Simulation summary

1. pre-reactive complex for the oxidative addition reaction Pt(CH₃)₂(CO) + HI → PtH(CH₃)₂I(CO) in the gas phase, spin-zero state: PBE0-D3(BJ)//ωB97X-D3(BJ) (remark: not checked against measurements) enthalpy at 298 K relative to the separated reactants -59.9 kJ/mol
2. reactant complex of the gas-phase reaction Al(CH3CH(CH3)O)(CH3)2 + SiCl(OSiH3)3 → Al(CH3CH(CH3)O)(CH3)Cl + Si(CH3)(OSiH3)3, singlet; second reactant: a molecular model of a chloride; surface modeled: silica: PW6B95-D3(BJ)//ωB97X-D3(BJ) (remark: not checked against measurements) enthalpy at 298 K relative to the separated reactants -100.9 kJ/mol
3. reactant complex of the gas-phase abstraction Ru(acac)3 + CH3 → Ru(CH3C(O)CHC(CH2)O)(acac)2 + CH4, triplet; acac: acetylacetonate: PBE0-D3(BJ)//ωB97X-D3(BJ) (remark: not checked against measurements) enthalpy at 298 K relative to the separated reactants -9.2 kJ/mol
4. intermediate of the gas-phase silylation Ir(hfac)(CO)2 + Si2H6 → Ir(SiH3)(CO)2 + SiH3OC(CF3)(CHC(CF3)(O)), singlet, whose only reacting bonds are the old Ir-O and the new Ir-Si; hfac: hexafluoroacetylacetonate: PBE0-D3(BJ)//ωB97X-D3(BJ) (remark: not checked against measurements) enthalpy at 298 K relative to the separated reactants -67.6 kJ/mol